Computed values

With HSE, we obtain for a (11-20) slab of trigonal hafnium cobalt nickel silicide Hf3Co2NiSi3 in P3m1, trigonal (7.9 Å slab) a mean density of states in a window of roughly ±0.2 eV centred on E_F of 0.329 states/eV per atom.
With HSE, we obtain for hexagonal titanium(II) telluride in P-6m2, hexagonal a calculated band-gap energy of 0.00 eV.
With HSE12s, we obtain for the (311) surface of BaB6 in Pm-3m (3.8 Å film) a valence band maximum below the vacuum level of 3.36 eV.
Calculations on a (110) slab of cubic Yb-Ga compound YbGa in Pm-3m, cubic (12.4 Å slab) with MS-PBEl yield a mean density of states in a window of roughly ±0.2 eV centred on E_F of 0.447 states/eV per atom.